{"compound": "FeTi2S4", "space_group": "C2/m", "method": "DFT (PBEsol)", "remark": "doubtful: it includes the strain energy of another functional's geometry", "heat of formation [eV atom⁻¹]": -1.3}
{"compound": "GaIn5Se6", "system": "two-dimensional crystal", "method": "MACE-MPA-0+D3(BJ) (machine-learned potential)", "heat of formation [eV atom⁻¹]": -0.5}
{"compound": "ZrHfO4", "space_group": "P2_1, #4", "method": "DFT (PBE)", "heat of formation [eV atom⁻¹]": -3.4}
{"compound": "Cd2I3Cl", "space_group": "R-3m", "method": "optB86b-vdW", "remark": "doubtful: it includes the strain energy of another functional's geometry", "heat of formation [eV atom⁻¹]": -1.0}